DFT (r2SCAN) predicts that an H atom (of a hydroxyl; nearest O at 0.968 and 2.54 Å; its O has Zn at 2.01 Å (which has 4 O), Zn at 2.06 Å (4 O), In at 2.34 Å (6 O)) at interstitial H (charge -1; as a hydroxyl; nearest metals Zn at 2.6 Å, Zn at 2.7 Å, Zn at 2.8 Å, In at 2.9 Å and In at 3.3 Å) in amorphous InGaZnO4 quenched at 270 K/ps (remark: such values missed their lab check, which had only other elements; a learned potential made the glass; metals trap two of the electrons, and in HSE06 such forms are almost never as stable as charge +1; includes a lasting rearrangement of the glass) has a ²H C_Q of 0.292 MHz and a quadrupolar asymmetry of 0.04.